Computed values

- Mn₂Fe₃Al₄ (P3̄m1): r2SCAN crystal density 5.44 g/cm3, energy above the lowest-energy combination of other phases 49 meV atom⁻¹, cohesive energy (E_coh) 4.10 eV/atom, N(EF) 0.50 per eV per atom
- ScAuGe (P63mc), (10-13) surface: r2SCAN specific surface energy 1.3 J m-2
- ordered InAs₀.₈₇₅P₀.₁₂₅ (F4̄3m): HSE06 E_f -0.3 eV/atom
- CrIrO₄ (Cmmm): PBEsol+DMFT at 600 K magnetic-ion contribution to the states at the poorer edge of the DMFT gap (0 if there is no gap or a wide band sets it) 0.00 %
- CuBSeS (Cc): AFQMC on the volume (with the RPA's size correction) auxiliary-field QMC bulk modulus B 118.8 GPa, AFQMC atomic volume 15.31 Å^3/atom, relative AFQMC correction to the equilibrium volume -0.7 %
- SbTeBr (Pnma): r2SCAN+rVV10 crystal density 5.54 g/cm3, energy above the lowest-energy combination of other phases 9 meV atom⁻¹, cohesive energy (E_coh) 2.62 eV/atom
- MnCoAl₅ (P4/mmm): r2SCAN crystal density 4.01 g/cm3, energy above the lowest-energy combination of other phases 47 meV atom⁻¹, cohesive energy (E_coh) 3.98 eV/atom, N(EF) 0.28 per eV per atom
- Be₂(BO₃)F (R3̄c): r2SCAN net spin moment 0.0 μB/atom
- La₃Ni₄Si₄ (Immm), (013) slab, spin-restricted: r2SCAN specific surface energy 1.3 J m-2
- ZnAlSbTe (Pmm2): HSE06 computed energy gap 1.3 eV
- KZnSb (P6̄m2): HSE06 computed energy gap 1.2 eV
- CuFeO₃ (R3̄): r2SCAN+U+rVV10 computed energy gap 0.7 eV
- CaAl₂As₂O₇ (R32): r2SCAN E_f -2.5 eV/atom
- Rb₈Co₃O₈ (I4̄): r2SCAN atomic volume 21 Å^3/atom
- Pt2ZrIn (Fm-3m): r2SCAN E_f -0.9 eV/atom
- PtCu2 (P-3m1): r2SCAN crystal density 13.70 g/cm3, energy above the lowest-energy combination of other phases 56 meV atom⁻¹, cohesive energy (E_coh) 4.60 eV/atom, N(EF) 0.34 per eV per atom